{"formula": "(2×1)-reconstructed Si(100) surface with each dimer atom capped by one F", "case": "surface Si atom (bonded to F and 2 Si, and to O of the adsorbate; 1.4 Å below the adsorbate-free surface's top heavy atom) beside reacted CO2 (inserted into a surface Si-Si bond), coverage 0.85 per nm²", "xc": "r2SCAN on r2SCAN+rVV10 geometries", "remark": "other products may be lower", "Bader charge of Si (ground state) [e]": 1.64, "Bader charge of Si (with the core hole, counting its charge) [e]": 0.90}
{"formula": "pristine monoclinic HfO2(001)", "case": "Si atom (in C4H13N2Si; bonded to H and 2 N, and to O of the surface) of reacted SiH(NMe2)3 (split into C4H13N2Si (on Hf and O) and C2H6N (on Hf)), coverage 0.95 per nm²", "xc": "r2SCAN on r2SCAN+rVV10 geometries", "remark": "the surface is metastable, as it has a lower form; other products may be lower", "Bader charge of Si (ground state) [e]": 3.00, "Bader charge of Si (with the core hole, counting its charge) [e]": 2.79, "adsorbate's gain of Bader electrons with the core hole (which overstates the charge transfer)": 0.30}
{"formula": "4H-silicon carbide", "sg": "P6_3mc", "case": "Be(Si)–S(C), 4H polytype, charge 0, on the C site with 4 Si at 1.89 Å and the Si site with 4 C at 1.89 to 1.90 Å, atom: Si with 3 C at 1.84 Å and 1 S at 2.17 Å, 2.2 Å from the defect", "xc": "r2SCAN", "Bader charge of Si (ground state) [e]": 2.73, "change in the Bader charge of Si (from the perfect crystal) [e]": -0.01}
{"formula": "Ge(111):H with a single H on every topmost Ge atom", "case": "Si atom (in C3H9Si; bonded to 3 C, and to Ge of the surface) of the adsorbed product of the step Ge-H* + SiMe3(NMe2) → Ge-SiMe3* + HNMe2, coverage 0.80 per nm²", "xc": "r2SCAN on r2SCAN+rVV10 geometries", "remark": "the product may have lower forms", "Bader charge of Si (ground state) [e]": 2.33, "Bader charge of Si (with the core hole, counting its charge) [e]": 1.30, "adsorbate's gain of Bader electrons with the core hole (which overstates the charge transfer)": 0.75}
{"formula": "a-SiO2 (4.1 F/nm²)", "case": "surface Si atom (bonded to 3 O and F, and to N of the adsorbate; 0.9 Å below the adsorbate-free surface's top heavy atom) beside intact adsorbed Mo(NtBu)2(NMe2)2, coverage 0.69 per nm²", "xc": "r2SCAN on r2SCAN+rVV10 geometries", "remark": "one small patch, and a learned potential made the glass; the surface is metastable, as it has a lower form", "Bader charge of Si (ground state) [e]": 3.22, "Bader charge of Si (with the core hole, counting its charge) [e]": 3.30}
{"formula": "bare Pt(111)", "case": "Si atom (in SiH; bonded to H, and to 3 Pt of the surface; one of 2 alike) of reacted Si2H6 (split into 2 × SiH (on Pt) and 4 × H (on Pt)), coverage 0.94 per nm²", "xc": "r2SCAN on r2SCAN+rVV10 geometries", "remark": "other products may be lower", "Bader charge of Si (ground state) [e]": 2.11, "Bader charge of Si (with the core hole, counting its charge) [e]": 0.74, "adsorbate's gain of Bader electrons with the core hole (which overstates the charge transfer)": 2.03, "range of the initial-state Si 2p3/2 shifts over the like atoms (highest less lowest) [eV]": 0.11}
{"formula": "rhombohedral LaAlO3", "sg": "R-3c", "case": "Si on Al's site next to a vacancy of Al, charge -2, atom: Si with 6 O at 1.71 to 1.84 Å, part of the defect", "xc": "r2SCAN", "Bader charge of Si (ground state) [e]": 3.21}
{"formula": "Cu(100) (clean surface)", "case": "Si atom (in H8NSi3; bonded to 2 H and N, and to 4 Cu of the surface) of reacted trisilylamine (split into H8NSi3 (on Cu) and H (on Cu)), coverage 0.99 per nm²", "xc": "r2SCAN on r2SCAN+rVV10 geometries", "remark": "other products may be lower", "Bader charge of Si (ground state) [e]": 1.80, "Bader charge of Si (with the core hole, counting its charge) [e]": 1.01, "adsorbate's gain of Bader electrons with the core hole (which overstates the charge transfer)": 1.04}
{"formula": "clean Si0.5Ge0.5(100)-p(2×2) with buckled dimers", "case": "surface Si atom (bonded to 3 Ge, and to N of the adsorbate; 0.4 Å below the adsorbate-free surface's top heavy atom) beside reacted Sn(NMe2)4 (split into C6H18N3Sn (on Ge and Si) and C2H6N (on Si)), coverage 0.82 per nm²", "xc": "r2SCAN on r2SCAN+rVV10 geometries", "remark": "one random arrangement of the alloy; other products may be lower", "Bader charge of Si (ground state) [e]": 1.12, "Bader charge of Si (with the core hole, counting its charge) [e]": 0.34}
{"formula": "clean β-Si3N4(0001) surface", "case": "surface Si atom (bonded to 3 N, and to C of the adsorbate; 0.2 Å below the adsorbate-free surface's top heavy atom) beside reacted SiH(NMe2)3 (split into C6H18N3Si (on N and Si) and H (on N)), coverage 0.67 per nm²", "xc": "r2SCAN on r2SCAN+rVV10 geometries", "remark": "the surface is metastable, as it has a lower form; other products may be lower", "Bader charge of Si (ground state) [e]": 2.98, "Bader charge of Si (with the core hole, counting its charge) [e]": 2.65}
{"formula": "niobium monocarbide", "sg": "Fm-3m", "case": "Si(i)", "xc": "r2SCAN", "Bader charge of Si [e]": 2.54, "magnetic moment of Si [μB]": 0, "relaxation volume [Å³]": 16.6, "shortest Si-C distance [Å]": 1.86, "shortest Si-Nb distance [Å]": 2.35}
{"formula": "wurtzite aluminum nitride", "case": "S(N)–Si(Al), charge 0, atom: Si with 3 N at 1.81 to 1.82 Å, 2 Al at 2.41 to 2.42 Å and 1 S at 2.50 Å, part of the defect", "xc": "r2SCAN", "Bader charge of Si (ground state) [e]": 1.60}